Simulation summary

Al₂CuO₄ spinel, Cl-on-O substitution (Cl_O), 1 out of 16 | SOGGA | N(E) within ~0.4 eV of E_F: 0.445 states/eV per atom | spin polarisation of the electronic states near the Fermi level: -58.48 % | total spin magnetic moment of the cell: 2.999 Bohr magnetons | highest spin magnetic moment among all atomic sites: 0.560 Bohr magnetons
intermetallic Ag₂CuSn (P4/mmm), neutral Cu vacancy (V_Cu), 32-site supercell | HSE06 | N(E) within ~0.4 eV of E_F: 0.260 states/eV per atom
intermetallic Cr₃Au₅ (Cmmm), Cu-on-Cr substitution (Cu_Cr) (8-fold site), 16.7% Cu substitution | PBEsol (remark: not the ground state) | N(E) within ~0.4 eV of E_F: 0.678 states/eV per atom | spin polarisation of the electronic states near the Fermi level: 41.51 % | total spin magnetic moment of the cell: 20.02 Bohr magnetons | highest spin magnetic moment among all atomic sites: 3.654 Bohr magnetons
IrRh7 (Fm-3m) | HSE06 | N(E) within ~0.4 eV of E_F: 0.913 states/eV per atom
intermetallic BaMg₁₁Zn (P1̄) | vdW-DF-cx | N(E) within ~0.4 eV of E_F: 0.464 states/eV per atom
platinum gallium silicide (Pt₄GaSi) (P4/mmm), Cu-on-Ga substitution (Cu_Ga), 1 out of 4 | HSE06 | N(E) within ~0.4 eV of E_F: 0.199 states/eV per atom
intermetallic Rh₂Al₃ (P3̄m1), neutral Al vacancy (V_Al) (6-fold site), 30-site supercell | r2SCAN | N(E) within ~0.4 eV of E_F: 0.484 states/eV per atom
TaW (P4/nmm) | r2SCAN | N(E) within ~0.4 eV of E_F: 0.698 states/eV per atom
AlGa₂N₂As (Pm), neutral antisite As on the Ga sublattice (As_Ga) (site 1 of 4), 24-site supercell | AM05 | N(E) within ~0.4 eV of E_F: 0.081 states/eV per atom
intermetallic Fe₄CoNi₂ (Fmm2) | BEEF-vdW | N(E) within ~0.4 eV of E_F: 0.990 states/eV per atom | spin polarisation of the electronic states near the Fermi level: -45.21 % | highest spin magnetic moment among all atomic sites: 2.650 Bohr magnetons
titanium phosphide (Ti₅P₃) (P6₃/mcm), neutral P vacancy (V_P), 32-site supercell | HSEsol | N(E) within ~0.4 eV of E_F: 0.574 states/eV per atom
hafnium cobalt boride (HfCo₂B₂) (I4/mmm) | TM | N(E) within ~0.4 eV of E_F: 0.420 states/eV per atom
intermetallic NbPd₁₂Sn₃ (P4/mmm), neutral Pd vacancy (V_Pd) (site 4 of 5), 32-site supercell | r2SCAN | N(E) within ~0.4 eV of E_F: 0.384 states/eV per atom
intermetallic Ca₄MgAu (F4̄3m), Li-on-Mg substitution (Li_Mg), 1 out of 4 | BEEF-vdW | N(E) within ~0.4 eV of E_F: 0.944 states/eV per atom
Pt13Ag3 (P-6m2) | r2SCAN+rVV10+SOC | N(E) within ~0.4 eV of E_F: 1.001 states/eV per atom
lanthanum nickel antimonide (LaNiSb₂) (P4/nmm) | HSE06 | N(E) within ~0.4 eV of E_F: 0.419 states/eV per atom